Computed values

Q: What does isotropic Eliashberg theory in r²SCAN give for half-Heusler MgPdSb (space group F-43m)?
A: The superconducting temperature by isotropic Eliashberg theory in r2SCAN is 0.0 K.

Q: What does isotropic Eliashberg theory in r²SCAN give for orthorhombic Zr₃ZnO (space group Cmcm, #63)?
A: The superconducting temperature by isotropic Eliashberg theory in r2SCAN is 1.3 K.